- SrLa$_2$Se$_4$ in Cmcm: r²SCAN+rVV10 effective mass of electrons along the crystallographic a axis 0.38 m₀, m$_e$* along b 0.88 m₀, electron effective mass along the c axis 1.9 m₀
- Mg$_2$Pt$_3$O$_8$ in C2/m: DFT-r2SCAN electron effective mass m$_e$* at 24° to [101] 0.84 m₀, m$_e$* along b 1.7 m₀, electron effective mass m$_e$* at 8° to [10$\bar{1}$] 1.8 m₀